Q: What does r²SCAN+rVV10 with HSE06 band edges give for the niobium disulfide/phosphorene monolayer junction (remark: this method failed a lab check: a barrier's change between two contacts, against spectra)?
A: The electron barrier is 1.37 eV and the hole barrier is 0.150 eV.

Task: estimate the r2SCAN result for InSnTe2 (P4/mmm).
Answer: formation energy -0.31 eV/atom

Task: estimate the r2SCAN result for RuPtBe2 (Fm-3m).
Answer: magnetic moment 0.00 μB/atom

Task: estimate the r²SCAN+rVV10 with HSE06 band edges result for a film of cubic barium oxide (100) on rhombohedral thorium(IV) nitride (0001).
Answer: valence offset (film less substrate) -1.40 eV and conduction offset (film less substrate) -0.408 eV